Computed values

The (001) surface of Mn2FeGeN (P4/mmm) was studied in r2SCAN meta-GGA (remark: perhaps lowered by a distortion), where its surface energy γ equals 1.32 J/m².
A (001)-oriented surface of triclinic WCuO₄ was studied in r2SCAN meta-GGA, where its surface energy γ equals 0.43 J/m².
A (112)-oriented surface of Al₂Ga₂La (I4/mmm) was studied in r2SCAN meta-GGA, where its surface energy γ equals 0.80 J/m².
A (10-1)-oriented surface of GaLi₅Ge₂O₈ (Cc) was studied in r2SCAN meta-GGA, where its surface energy γ equals 1.10 J/m².
A (42-1)-oriented surface of ordered Mg₀.₆Hg₀.₄Se (C2) was studied in r²SCAN+rVV10, where its surface energy γ equals 0.49 J/m².
Within r2SCAN meta-GGA, a (041)-oriented surface of NiZr₂Sc (Cmcm) (nonmagnetic calculation) is found to have a surface energy γ of 1.70 J/m².
A (111)-oriented surface of ZnCu₂SiTeSe₃ (Cm) was studied in r2SCAN meta-GGA, where its surface energy γ equals 0.43 J/m².
Within r2SCAN meta-GGA, a (110)-oriented surface of Nowotny–Juza ZnLiP is found to have a surface energy γ of 0.67 J/m².
Within r2SCAN meta-GGA, a (010)-oriented surface of Cd₁₆HgMg₇S₂₄ (Pm) is found to have a surface energy γ of 0.45 J/m².
Within r2SCAN meta-GGA, a (01-18)-oriented surface of SnTiS₂ (R-3m) is found to have a surface energy γ of 0.39 J/m².
Within r2SCAN meta-GGA, a (0001)-oriented surface of GaCoFe₃ (R-3m) is found to have a surface energy γ of 2.33 J/m².
Within r2SCAN meta-GGA, the (10-11) surface of Zr3SiN2 (P63/mmc) is found to have a surface energy γ of 1.81 J/m².
The (10-10) surface of LaPdTl (P-62m) was studied in r2SCAN meta-GGA, where its surface energy γ equals 1.03 J/m².
Within r²SCAN+rVV10, the (311) surface of Zr2CuSi2 (C2/m) is found to have a surface energy γ of 2.21 J/m².
The (111) surface of Ba2PbO4 (Pbam) was studied in r2SCAN meta-GGA, where its surface energy γ equals 0.45 J/m².
The (20-1) surface of Tb2PdGe2 (C2/m) was studied in r2SCAN meta-GGA, where its surface energy γ equals 0.95 J/m².
Within r2SCAN meta-GGA, a (331)-oriented surface of Cu₇Si (Fm-3m) is found to have a surface energy γ of 1.68 J/m².
A (0001)-oriented surface of 1T-SiTe₂ was studied in vdW-DF3-opt2, where its surface energy γ equals 0.18 J/m².
A (0001)-oriented surface of In₃Ni₂Sc₃ (P-62m) (nonmagnetic calculation) was studied in r2SCAN meta-GGA, where its surface energy γ equals 1.45 J/m².
Within r²SCAN+rVV10, a (120)-oriented surface of α-PbO₂ (Pbcn) is found to have a surface energy γ of 1.21 J/m².
A (013)-oriented surface of CuIrLa (Imma) was studied in r2SCAN meta-GGA, where its surface energy γ equals 1.15 J/m².
Within r²SCAN+rVV10, a (0001)-oriented surface of AuScGe (P6₃mc) is found to have a surface energy γ of 1.54 J/m².
Within r²SCAN+rVV10, a (10-10)-oriented surface of BaLiP (P6₃/mmc) is found to have a surface energy γ of 0.67 J/m².
Within r2SCAN meta-GGA, the (10-12) surface of Fe3GaAl2 (P63/mmc) is found to have a surface energy γ of 1.61 J/m².